Calculated properties

Crystal	Symmetry	Case	Method	Remark	Result
polar orthorhombic HfO$_2$ (space group Pca2₁)	-	monodomain (101) film at a biaxial strain of -1%, Voigt axes set with 1 on the long axis and 3 on the polarization vector counted from the fluorite structure	GGA-PBEsol	not checked against measurements	piezoelectric stress constant e33 -1.44 C/m²; piezoelectric stress constant e31 -1.43 C/m²; piezoelectric stress constant e32 -1.52 C/m²; piezoelectric stress constant e15 -0.21 C/m²; piezoelectric stress constant e24 0.67 C/m²
reduced-density amorphous InGaZnO$_4$ (ρ = 5.24 g cm⁻³)	-	O atom (bonded to 1 In, 1 Ga and 1 Zn; 3.47 Å from the defect) at interstitial H (charge +1; as a hydroxyl; nearest metals In at 2.6 Å, Zn at 2.7 Å, Zn at 2.7 Å, Zn at 2.7 Å and Ga at 3.3 Å)	LAK on r2SCAN geometries	such values missed their lab check; a learned potential made the glass	¹⁷O NMR quadrupolar coupling parameter C_Q 3.96 MHz
surface reaction Co(CO)$_4$(ad) → Co(CO)$_3$(ad) + CO(ad) on Si-terminated CoSi$_2$(111) after deposition of 16.1 Si atoms/nm²	-	lateral cell area: 1.12 nm²	rev-vdW-DF2	this method puts whole depositions too far uphill	Δ$_r$E for separately adsorbed species 0.67 eV
β-Si3N4	P63/m	Si on N's site, in its lowest form at each charge	DD-r2SCAN	its two charges lie on unlike sites or axes; not checked against measurements	(-1/+1) defect level above the top of the valence band 3.80 eV; pressure coefficient of the (+1/-1) charge transition level with respect to the valence band edge -10 meV/GPa; pressure coefficient of the depth of the (+1/-1) charge transition level below the conduction band edge 25 meV/GPa
the gas-phase dissociative ionization e⁻ + BMe2(NH2) → BMe(NH2) + CH3⁺ + 2 e⁻	-	-	r2SCAN-D4//ωB97X-D3(BJ)	not checked against measurements	thermochemical threshold at 0 K 14.23 eV
isolated neutral He–Ag diatomic system	-	lowest electronic state found, head-on collision, vs. center-of-mass energy	scalar-relativistic CCSD(T)	not checked against measurements	minimum internuclear distance at a collision energy of 1000 eV 0.2754 Å; minimum internuclear distance at a collision energy of 3000 eV 0.1552 Å
HfAl$_2$O$_5$ glass	-	reaction Al-O + HF → Al-F + H-O of one molecule with one Al-O bond, at one 1.85 Å bond picked for a low transition state, with the attacked Al bonded to 5 O, and the leaving O to 3 Al at angles of 95° and 125° to the bond, before the molecule comes	r2SCAN+rVV10	a learned potential made the glass	Bader effective charge of the Al being attacked 2.50 e; Bader charge q(O) of the leaving atom -1.65 e
Rh	Fm-3m	free-standing 1.75 nm thick (110) film, 13 atomic layers, 300 K, current along [001]	RPBE on rescaled r2SCAN geometries	not checked against measurements; functionals differ widely on its moments	Sharvin conductance per unit width 32.2 G₀/nm; Sharvin conductance per unit cross section G$_{Sh}$/A 1.41 ×10¹⁵ S/m²; bulk-normalized ballistic conductance per area 0.606; electrical conductivity normalized to the bulk value for the same constant relaxation time 0.394